MACE-MPA-0 (machine-learned potential) predicts that TcCo$_{3}$ (Pm-3m) has a S-wave velocity of the polycrystalline material of 3.371 km/s and an elastic-constant Debye temperature T$_{D}$ of 494.1 K.

PET-OMat-S (machine-learned potential) predicts that PbSnSi$_{4}$C$_{5}$Ge (Cm) has a S-wave velocity of the polycrystalline material of 4.135 km/s and an elastic-constant Debye temperature T$_{D}$ of 564.1 K.

PBE predicts that ordered BeAl$_{0.5}$Ga$_{1.5}$O$_{4}$ (Pm) has a S-wave velocity of the polycrystalline material of 3.662 km/s and an elastic-constant Debye temperature T$_{D}$ of 544.3 K.

SevenNet-0 (machine-learned potential) predicts that Li4CuAgAu2O4 (Fmm2) has a S-wave velocity of the polycrystalline material of 1.826 km/s and an elastic-constant Debye temperature T$_{D}$ of 258.4 K.

LDA predicts that VTaF (Cm) has a S-wave velocity of the polycrystalline material of 2.509 km/s and an elastic-constant Debye temperature T$_{D}$ of 356.8 K.

PET-MAD-S 1.6 (machine-learned potential) predicts that Cd3Hg2STe4 (Cm) has a S-wave velocity of the polycrystalline material of 1.411 km/s and an elastic-constant Debye temperature T$_{D}$ of 147.1 K.

MACE-MPA-0 (machine-learned potential) predicts that Ru$_{5}$NbTaTi$_{3}$ (Pm) has a S-wave velocity of the polycrystalline material of 2.313 km/s and an elastic-constant Debye temperature T$_{D}$ of 314.8 K.

PET-OMat-S (machine-learned potential) gives La2Al3Ru (R-3m) a S-wave velocity of the polycrystalline material of 2.381 km/s and an elastic-constant Debye temperature T$_{D}$ of 287.2 K.

PET-OMAD-S (machine-learned potential) gives PbSnPd$_{4}$Ge$_{2}$ (Cc) a S-wave velocity of the polycrystalline material of 1.891 km/s and an elastic-constant Debye temperature T$_{D}$ of 242.7 K.

PBEsol gives Ga$_{5}$AlN$_{6}$ (P31m) a S-wave velocity of the polycrystalline material of 4.381 km/s and an elastic-constant Debye temperature T$_{D}$ of 647.6 K.

SevenNet-0 (machine-learned potential) gives Cd6ZnHg3Se2Te8 (C2) a S-wave velocity of the polycrystalline material of 1.304 km/s and an elastic-constant Debye temperature T$_{D}$ of 134.5 K.

PET-OMat-S (machine-learned potential) gives Cd12S9Te2Se (P31m) a S-wave velocity of the polycrystalline material of 1.811 km/s and an elastic-constant Debye temperature T$_{D}$ of 199.6 K.

SevenNet-0 (machine-learned potential) predicts that MgZnCd3O5 (Cm) has a S-wave velocity of the polycrystalline material of 2.164 km/s and an elastic-constant Debye temperature T$_{D}$ of 294.9 K.

PBE predicts that KH$_{2}$P (P2$_{1}$/m) has a S-wave velocity of the polycrystalline material of 1.657 km/s and an elastic-constant Debye temperature T$_{D}$ of 200.5 K.

MACE-MPA-0 (machine-learned potential) predicts that TiGeN$_{2}$O (Cc) has a S-wave velocity of the polycrystalline material of 3.067 km/s and an elastic-constant Debye temperature T$_{D}$ of 404.4 K.

PET-MAD-S 1.6 (machine-learned potential) gives HfZrTi6N8 (P2/m) a S-wave velocity of the polycrystalline material of 4.653 km/s and an elastic-constant Debye temperature T$_{D}$ of 710.4 K.

MACE-MPA-0 (machine-learned potential) predicts that YLu3O3S3 (Pm) has a S-wave velocity of the polycrystalline material of 2.101 km/s and an elastic-constant Debye temperature T$_{D}$ of 261.8 K.

MACE-MPA-0 (machine-learned potential) gives Zr$_{6}$CO (P312) a S-wave velocity of the polycrystalline material of 2.781 km/s and an elastic-constant Debye temperature T$_{D}$ of 349.7 K.

MACE-MPA-0 (machine-learned potential) predicts that Nb$_{2}$Ta$_{2}$YLa$_{3}$O$_{16}$ (C2) has a S-wave velocity of the polycrystalline material of 2.778 km/s and an elastic-constant Debye temperature T$_{D}$ of 385.8 K.

PET-OMat-S (machine-learned potential) gives ordered Hf$_{0.75}$Zr$_{0.25}$N (Pm-3m) a S-wave velocity of the polycrystalline material of 3.333 km/s and an elastic-constant Debye temperature T$_{D}$ of 485.8 K.

PBEsol predicts that Ga4SbP3 (P-43m) has a S-wave velocity of the polycrystalline material of 3.117 km/s and an elastic-constant Debye temperature T$_{D}$ of 367.3 K.

PET-MAD-S 1.6 (machine-learned potential) gives ordered TiMo$_{0.5}$W$_{0.5}$Ge$_{2}$Si$_{2}$ (C2) a S-wave velocity of the polycrystalline material of 3.951 km/s and an elastic-constant Debye temperature T$_{D}$ of 534.0 K.

SevenNet-0 (machine-learned potential) predicts that Li3Ga2AlS5O (Cm) has a S-wave velocity of the polycrystalline material of 2.962 km/s and an elastic-constant Debye temperature T$_{D}$ of 391.0 K.

Stillinger-Weber (force field) gives ordered Cd$_{0.5}$Zn$_{0.25}$Hg$_{0.25}$S$_{0.25}$Se$_{0.75}$ (Pm) a S-wave velocity of the polycrystalline material of 2.196 km/s and an elastic-constant Debye temperature T$_{D}$ of 246.9 K.